Simulation summary

The reaction O-[C4H12NSi]* + MoF6 → O-MoF5* + [C4H12NSi]F at a full inhibitor layer of bis(dimethylamino)dimethylsilane (bound by SiMe2(NMe2)2 + H* → SiC4H12N* + C2H7N; 2.1 per nm²), less one molecule per cell, on a-SiO₂ slab with 4.1 surface OH per nm² (lateral cell area: 1.45 nm²) was studied in r2SCAN+rVV10 (remark: not checked against measurements; its electronic state is in doubt; one patch of a glass that a learned potential made; the reference layer relaxed to a lower form; the slab has a lower form), where its transition-state energy (relative to the separated reactants) equals 1.42 eV and its activation barrier (from the adsorbed state) equals 1.90 eV.
Within optB88-vdW//r2SCAN+rVV10, the reaction Hf(NMe2)4 → C8H23HfN4* + H* (by C-H scission; Hf(NMe2)4 = tetrakis(dimethylamido)hafnium) at a full inhibitor layer of hexamethyldisilazane (bound by SiMe3(NHSiMe3) → Si2C6H18N* + ½ H2; 1.9 per nm²), less one molecule per cell, on bare Ru(0001) (1.57 nm² cell) (remark: not checked against measurements; other bonds change too) is found to have a transition-state energy (relative to the separated reactants) of -1.32 eV, a shift of the transition-state energy by the inhibitor (inhibited less uninhibited surface, each at its best site) of 1.41 eV and a reaction energy (from the separated reactants to the adsorbed products) of -2.13 eV.